DFT results

When the gas-phase reaction P(NEtMe)3 → P(NEtMe)2 + NEtMe is calculated with a collision-limit estimate on r²SCAN-D4//PBE0-D3(BJ) (remark: not checked against measurements), the log10 of an upper bound on the high-pressure rate constant in s⁻¹ at 200 °C is -6.6, the log10 of an upper bound on the high-pressure rate constant in s⁻¹ at 300 °C is -1.8 and the log10 of an upper bound on the high-pressure rate constant in s⁻¹ at 400 °C is 1.6. When the N–vacancy complex (N_O–V_O) in ZnGaInO₄ (No. 10) (Cs-symmetry configuration with q = +1, row-wise Ga–Zn order) is calculated with RPBE at r²SCAN's lattice, the average distance between the defect N atom and 2 neighboring Ga atoms is 1.873 Å. When the aqueous cleavage of the Si-O bond of Si(OH)3-OSO2OH (a cluster model of SiO2 in sulfuric acid) by OH⁻ (3 further explicit waters, etchant at 1 mol/L, associative path) is calculated with ωB97M-V/SMD//B3LYP-D4 (remark: this method missed its lab check; the change with temperature is unreliable), the effective activation Gibbs energy at 80 °C (maximum rise above the lowest preceding minimum, reactants included) is 42.7 kJ mol⁻¹ and the log10 of the per-bond transition state theory rate in s⁻¹ at 80 °C in 1 M etchant is 6.6. When gaseous OsI2 (name: osmium diiodide) is calculated with CCSD(T)//ωB97X-D3(BJ) (remark: not checked against measurements), the vertical IP is 8.60 eV, the first adiabatic ionization energy is 8.56 eV and the AEA is 2.88 eV.